Simulation summary

crystal; symmetry; case; method; remark; result
bare bixbyite Y2O3(111); -; reaction Y* + 3 CH3SH(g) → Y vacancy holding 3 H + Y(SCH3)3(g) at a top Y atom (originally bonded to 5 O), 1.94 nm² cell; HSE06-D3(BJ)//r²SCAN+rVV10; r2SCAN+rVV10 missed its lab check on which materials etch; ΔE_overall per atom removed 2.37 eV
rutile SnO2; #136; (N(O)–Zn(Sn)) defect complex, charge +2, spin 1/2, about C1 symmetry, nucleus: Sn with 6 O at 2.03 to 2.21 Å, 3.06 Å from the atom with the most spin; r²SCAN on HSE06 geometries; the isotropic part lacks core polarization; "isotropic component of the tin-119 hyperfine tensor -318 MHz; anisotropic ¹¹⁹Sn hyperfine coupling constant b (A∥ = a + 2b) -13.0 MHz"
silanol-terminated SiO2(101) in the α-cristobalite structure, α_OH = 4.9 OH/nm² (single silanols only); -; "reaction O-H* + Mn(iPr-amd)2 → O-Mn(iPr-amd)* + HiPr-amd (first ligand exchange; iPr-amd = N,N'-diisopropylacetamidinato), surface cell area 1.63 nm²"; transition-state theory on rev-vdW-DF2//r²SCAN+rVV10; "r2SCAN+rVV10 missed its lab check on barriers; a lower path may exist; a second program differs on some of this step's energies; the products lie above the transition state"; "lg(k/s⁻¹), adsorbed state → TS, at 100 °C 11.0; lg(k/s⁻¹), adsorbed state → TS, at 200 °C 11.4; lg(k/s⁻¹), adsorbed state → TS, at 300 °C 11.6; lg(k/s⁻¹), adsorbed state → TS, at 400 °C 11.8"
gaseous Fe(allyl); -; name: (allyl)iron; binary-encounter-Bethe (BEB) theory on G0W0 levels//ωB97X-D3(BJ); "not checked against measurements; a ground state's spin is unsure"; "Maxwellian electron-impact ionization rate coefficient at T_e = 2 eV 1.2e-15 m³/s; Maxwellian electron-impact ionization rate coefficient at T_e = 3 eV 5.7e-15 m³/s; Maxwellian electron-impact ionization rate coefficient at T_e = 5 eV 2.5e-14 m³/s; Maxwellian electron-impact ionization rate coefficient at T_e = 10 eV 1e-13 m³/s"